Simulation summary

When the gas-phase dissociative electron attachment e⁻ + MoCl2(NCMe)2 → MoCl(NCMe)2⁻ + Cl (NCMe: acetonitrile) is calculated with PBE0-D3(BJ)//ωB97X-D3(BJ) (remark: not checked against measurements), the thermochemical threshold energy at 0 K is 1.57 eV.
When the reaction Pt(MeCp)(CH3)3* → Pt(MeCp)(CH3)2* + CH3* on Pt(111) is calculated with RPBE//rev-vdW-DF2 (remark: only an estimate, as no saddle converged; the reactant is unbound in this method, so this means little), the activation barrier from the adsorbed reactant is 0.32 eV.